## rhombohedral Cs2CuKRb2Sb2 in R-3m
MACE-MPA-0 (machine-learned potential) results
V/N: 41.6 A^3/atom